First-principles data

At the r²SCAN+rVV10 and r²SCAN level, WMo3Se8 (P-6m2) shows a largest longitudinal e of 0.04 C/m², a largest longitudinal d of 0.3 pC/N, a largest shear d of 0.6 pC/N, a size of hydrostatic d of 0.0 pC/N, a largest longitudinal g of 2.2 mV m/N and a largest thickness coupling k2 of 0.0 %.

According to r2SCAN, YBiV2O8 (I-4m2) has a largest longitudinal e of 0.09 C/m², a largest longitudinal d of 0.2 pC/N, a largest shear d of 5.6 pC/N, a size of hydrostatic d of 0.0 pC/N, a largest longitudinal g of 1.0 mV m/N and a largest thickness coupling k2 of 0.0 %.

At the r2SCAN level, Al2AsP (I-42d) shows a largest longitudinal e of 0.04 C/m², a largest longitudinal d of 0.3 pC/N, a largest shear d of 0.5 pC/N, a size of hydrostatic d of 0.0 pC/N, a largest longitudinal g of 3.3 mV m/N and a largest thickness coupling k2 of 0.0 %.

At the r2SCAN level, Ag2GaBSe4 (I-4) shows a largest longitudinal e of 0.33 C/m² and a size of hydrostatic d of 0.0 pC/N.

At the r2SCAN level, bikitaite (LiAlSi2O6·H2O) (P1) shows a largest longitudinal e of 0.31 C/m², a largest longitudinal d of 3.3 pC/N, a largest shear d of 5.7 pC/N, a size of hydrostatic d of 1.4 pC/N, a largest longitudinal g of 73.4 mV m/N and a largest thickness coupling k2 of 1.9 %.

At the r2SCAN level, LaTaN3 (Cm) shows a largest longitudinal e of 3.99 C/m², a largest longitudinal d of 44.7 pC/N, a largest shear d of 48.7 pC/N, a size of hydrostatic d of 29.4 pC/N, a largest longitudinal g of 111 mV m/N and a largest thickness coupling k2 of 25.2 %.

According to r²SCAN+rVV10 and r²SCAN, Se2F (P1) has a largest longitudinal e of 0.63 C/m², a largest longitudinal d of 17.2 pC/N, a size of hydrostatic d of 16.4 pC/N, a largest thickness coupling k2 of 4.7 %, a largest shear thickness coupling k2 of 4.5 % and a largest clamped film e31f of 0.40 C/m².

At the r²SCAN+rVV10 and r²SCAN level, Cd4TeSe3 (P-43m) shows a largest longitudinal e of 0.20 C/m², a largest longitudinal d of 5.0 pC/N, a largest shear d of 8.6 pC/N, a size of hydrostatic d of 0.0 pC/N, a largest longitudinal g of 54.2 mV m/N and a largest thickness coupling k2 of 0.6 %.

According to r2SCAN, Ta9NbO25 (I-4) has a largest longitudinal e of 0.10 C/m², a largest longitudinal d of 1.0 pC/N, a largest shear d of 2.0 pC/N, a size of hydrostatic d of 0.0 pC/N, a largest longitudinal g of 3.2 mV m/N and a largest thickness coupling k2 of 0.0 %.

At the r²SCAN+U and HSE06 level, NiRhTaO6 (P42nm) shows a largest longitudinal e of 0.60 C/m², a largest longitudinal d of 5.7 pC/N, a largest shear d of 8.4 pC/N, a size of hydrostatic d of 4.2 pC/N, a largest longitudinal g of 15.2 mV m/N and a largest thickness coupling k2 of 0.3 %.

At the r²SCAN+rVV10 and r²SCAN level, Ba5Ga4Se10 (Fmm2) shows a largest longitudinal e of 0.59 C/m², a largest longitudinal d of 13.2 pC/N, a largest shear d of 13.0 pC/N, a size of hydrostatic d of 9.0 pC/N, a largest longitudinal g of 105 mV m/N and a largest thickness coupling k2 of 5.4 %.

At the r2SCAN level, BaSrSi4O4N4 (P1) shows a largest longitudinal e of 0.33 C/m², a largest longitudinal d of 6.8 pC/N, a largest shear d of 11.5 pC/N, a size of hydrostatic d of 2.9 pC/N, a largest longitudinal g of 65.1 mV m/N and a largest thickness coupling k2 of 0.8 %.

At the r²SCAN+U and HSE06 level, NbV2O6 (P1) shows a largest longitudinal e of 2.92 C/m², a largest longitudinal d of 11.3 pC/N, a largest shear d of 14.4 pC/N, a size of hydrostatic d of 9.5 pC/N, a largest longitudinal g of 63.2 mV m/N and a largest thickness coupling k2 of 16.6 %.

According to r²SCAN+rVV10 and r²SCAN, CdAlAsSe (R3m) has a largest longitudinal e of 0.23 C/m², a largest longitudinal d of 2.4 pC/N, a largest shear d of 3.4 pC/N, a size of hydrostatic d of 0.6 pC/N, a largest longitudinal g of 25.6 mV m/N and a largest thickness coupling k2 of 0.4 %.

At the r2SCAN level, NbFeSb half-Heusler shows a largest longitudinal e of 2.41 C/m², a largest longitudinal d of 16.8 pC/N, a largest shear d of 29.1 pC/N, a size of hydrostatic d of 0.0 pC/N, a largest longitudinal g of 39.8 mV m/N and a largest thickness coupling k2 of 5.5 %.

According to r²SCAN+rVV10 and r²SCAN, Zn2Sn2SbP3 (C2) has a largest longitudinal e of 0.06 C/m², a largest longitudinal d of 0.5 pC/N, a largest shear d of 1.1 pC/N, a size of hydrostatic d of 0.3 pC/N, a largest longitudinal g of 3.9 mV m/N and a largest thickness coupling k2 of 0.0 %.

According to r²SCAN and HSE06, Cu3B7O13Br (F-43c) has a largest longitudinal e of 0.62 C/m², a largest longitudinal d of 3.1 pC/N, a largest shear d of 5.4 pC/N, a size of hydrostatic d of 0.0 pC/N, a largest longitudinal g of 9.9 mV m/N and a largest thickness coupling k2 of 0.4 %.

According to r2SCAN, NaLa2(CO3)3F (P-6m2) has a largest longitudinal e of 0.56 C/m², a largest longitudinal d of 6.1 pC/N, a largest shear d of 12.2 pC/N, a size of hydrostatic d of 0.0 pC/N, a largest longitudinal g of 58.1 mV m/N and a largest thickness coupling k2 of 1.7 %.

At the r2SCAN level, BaB2O4 (R3c) shows a largest longitudinal e of 0.12 C/m², a size of hydrostatic d of 1.1 pC/N and a largest thickness coupling k2 of 0.4 %.

At the r2SCAN level, Cu3VSeS3 (R3m) shows a largest longitudinal e of 0.13 C/m², a largest longitudinal d of 3.0 pC/N, a largest shear d of 5.3 pC/N, a size of hydrostatic d of 0.3 pC/N, a largest longitudinal g of 45.7 mV m/N and a largest thickness coupling k2 of 0.4 %.

According to r2SCAN, MgGaON (Pca21) has a largest longitudinal e of 1.23 C/m², a largest longitudinal d of 6.5 pC/N, a largest shear d of 9.1 pC/N, a size of hydrostatic d of 0.2 pC/N, a largest longitudinal g of 77.2 mV m/N and a largest thickness coupling k2 of 6.9 %.

According to r²SCAN+rVV10 and HSE06, MnP2S6 (C2) has a largest longitudinal e of 0.14 C/m², a largest longitudinal d of 2.1 pC/N, a largest shear d of 4.3 pC/N, a size of hydrostatic d of 0.5 pC/N, a largest longitudinal g of 18.4 mV m/N and a largest thickness coupling k2 of 0.2 %.

According to r2SCAN, Li2VO2(PO4) (Pna2_1) has a largest longitudinal e of 0.51 C/m², a largest longitudinal d of 4.8 pC/N, a largest shear d of 10.6 pC/N, a size of hydrostatic d of 2.7 pC/N, a largest longitudinal g of 61.4 mV m/N and a largest thickness coupling k2 of 2.4 %.

At the r2SCAN level, Ba3SrSi8O8N8 (P1) shows a largest longitudinal e of 0.52 C/m² and a largest clamped film e31f of 0.64 C/m².